We ran MACE-MPA-0 (machine-learned potential) on a neutral Ni vacancy (site 3 of 5) in MnFeNi14 in P4/mmm (32-atom cell, from the pure elements) and found that its defect formation enthalpy ΔHf is 1.7 eV.

We ran PBEsol on tetragonal MgNd2Ni2 in P4/mbm and found that its calculated E_gap is 0.0 eV.

When Se substituting for O in Ba2HfNbO6 in I4/mmm (1 in 18) is calculated with PBEsol (remark: doubtful: two programs disagree under PBEsol), the ΔE_sub is 5.6 eV.

When the (110) surface of AuCu in Pm-3m (8.6 Å film) is calculated with HSE06 (remark: doubtful), the DOS near EF (about ±0.2 eV) is 0.301 states/eV per atom.

When a neutral Ta-on-W antisite (site 2 of 2) in Ti2TaW3N6 in Pmm2 (24-atom cell) is calculated with HSE06, the DOS near EF (about ±0.4 eV) is 0.086 states/eV per atom.

When vanadium-site Zr (Zr_V) (next to 4 Al, 1 Mn and 9 V) in tetragonal V4MnAl in P4/mmm (substituted fraction x = 1/16) is calculated with HSE03, the DOS near EF (about ±0.4 eV) is 0.764 states/eV per atom.

We ran PBEsol on cubic Fr2NaAlCl6 in Fm-3m and found that its G_Hill is 12.98 GPa, its E_VRH is 32.72 GPa, its elastic constant C11 is 39.69 GPa, its elastic constant C12 is 14.34 GPa and its elastic constant C44 is 13.18 GPa.

When Ge-site Si (Si_Ge) in hexagonal Hf3Ti2Ge3 in P6_3/mcm (substituted fraction x = 1/12) is calculated with r²SCAN, the DOS near EF (about ±0.4 eV) is 0.513 states/eV per atom.

We ran PBEsol on orthorhombic Au4InBi in Cmcm (remark: doubtful: it relaxed to a cell whose proportions differ from the given one's by over 8%) and found that its DOS near EF (about ±0.4 eV) is 0.336 states/eV per atom.

When the (11-20) surface plane of hexagonal Sc4SnC2Se in P-6m2 (3.4 Å thick film) is calculated with PBEsol (remark: doubtful), the workfunction is 3.3 eV.

We ran WC on W-site Ag (Ag_W) in hexagonal tungstia in P6/mmm (substituted fraction x = 1/6) (remark: doubtful: the moment doesn't fit the electron count, so bands are partly filled on this k-mesh) and found that its net μ_spin per cell is 0.680 μB and its maximum atom-resolved spin moment is 0.058 μB.

When the (100) surface plane of orthorhombic YPt2Si in Pnma (7.3 Å thick film) is calculated with MACE-MPA-0 (machine-learned potential), the surface energy is 1.6 J/m2.

We ran HSE06 on the (11-20) surface of InBP2 in P3m1 (5.4 Å film) and found that its IP is 5.1 eV.

We ran HSE06 on a (100) thin film of ordered Mg0.25Zn0.75O (about 11 Å thick, with copper in place of the outermost zinc) and found that its maximum atom-resolved spin moment is 0.778 μB.

When orthorhombic La4RuCu2Au in Pmm2 is calculated with vdW-DF-cx, the DOS near EF (about ±0.4 eV) is 0.821 states/eV per atom.

When the (110) surface plane of cubic RhNiZn2 in Fm-3m (4.1 Å thick film) is calculated with PBEsol+DMFT, the maximum dynamically screened moment of a d shell in the paramagnetic state is 0.358 μB, the maximum instantaneous local moment of a d shell is 1.019 μB and the quasiparticle mass enhancement is 1.806.

When MgAgSn in I4/mmm is calculated with PBEsol, the DOS near EF (about ±0.4 eV) is 0.370 states/eV per atom.

When Ba-site Y (Y_Ba) in triclinic Ba2LaRuO6 in P-1 (substituted fraction x = 1/6) is calculated with r2SCAN+rVV10 (remark: not the ground state; doubtful: differences from other cells or methods may come from unequal k-meshes, smearings or other settings), the maximum atom-resolved spin moment is 1.711 μB.

We ran PBEsol on the (001) surface plane of monoclinic Ca2FeN2 in C2/m (11.2 Å thick film) (remark: not the ground state) and found that its CBM depth below vacuum is 1.7 eV.

When Nb-site Hf (Hf_Nb) (site 5 of 5) in monoclinic ordered NbAs0.5P0.5 in C2 (substituted fraction x = 1/16) is calculated with HSE06 (remark: doubtful), the calculated occupied-unoccupied gap is 0.000 eV.

We ran vdW-DF on rutile TiO2 in P42/mnm and found that its calculated largest gap near EF is 1.846 eV and its calculated occupied-unoccupied gap is 1.846 eV. In experiments on it, the band gap is 3.0 eV (rutile, bulk).

When the (10-10) surface plane of hexagonal U2Co3Si in P6_3/mmc (4.4 Å thick film) is calculated with PBEsol (remark: doubtful), the DOS near EF (about ±0.2 eV) is 1.823 states/eV per atom, the spin polarization ratio near the Fermi energy is 43.38 % and the maximum atom-resolved spin moment is 1.680 μB.

We ran r²SCAN on monoclinic Ga2Al3Sb4P in Cm and found that its conduction-band effective mass is 0.21 m0.

When a neutral As monovacancy (V_As) (site 1 of 2) in monoclinic TaNb5As2P4 in Cm (36-atom supercell) is calculated with r2SCAN+D3(BJ), the DOS near EF (about ±0.4 eV) is 0.320 states/eV per atom.